DFT results

| formula | space group | theory | result |
|---|---|---|---|
| ordered Mg<sub>0.125</sub>Cd<sub>0.875</sub>O | #156 | r2SCAN shifted to the HSE06 gap | refractive index at 589 nm (E ⊥ c) 2.17; refractive index along the c axis at 589 nm 2.30 |
| Nb<sub>11</sub>W | #71 | r2SCAN meta-GGA | bulk resistivity times mean free path along the axis where the product is largest 6.30 ×10⁻¹⁶ Ω m² |